Simulation summary

## LaVGe3 (P6_3/mmc, No. 194), potassium atom occupying a lanthanum lattice site (K_La), 1 in 6
WC results
N(E) within ~0.4 eV of EF: 0.454 states/eV per atom

## TaNbAl6 (C2/m), Ge substituting for Al (next to 8 Al, 2 Nb and 2 Ta), 2.78% Ge
PBE results
N(E) within ~0.4 eV of EF: 0.195 states/eV per atom

## ZrTiAl2Sb2 (F222, No. 22)
PBEsol results
N(E) within ~0.4 eV of EF: 0.460 states/eV per atom

## Ca3Hf3Al2C2 (P-4m2, No. 115)
r²SCAN results
N(E) within ~0.4 eV of EF: 0.323 states/eV per atom

## TaWSi4 (Cmmm, No. 65), neutral silicon-on-tungsten antisite defect (SiW), 36-atom cell
r²SCAN+SOC results
N(E) within ~0.4 eV of EF: 0.216 states/eV per atom

## TaWS3Se (P3m1), Sb substituting for S (site 2 of 3), 1 in 12
r²SCAN+D3(BJ) results
remark: doubtful
N(E) within ~0.4 eV of EF: 0.431 states/eV per atom

## PtPdSi (I-4m2), Ge substituting for Si, 1 in 8
PBEsol results
N(E) within ~0.4 eV of EF: 0.428 states/eV per atom

## TiSnSe4 (P2/m, No. 10)
rev-vdW-DF2 results
N(E) within ~0.4 eV of EF: 0.368 states/eV per atom